At the LDA level, LaAuZn2Ga (I-4m2, #119) shows a formation energy of -0.5 eV per atom.

According to PBEsol, Ta5Nb (Cmmm, #65) has an elastic Debye temperature of 257.0 K.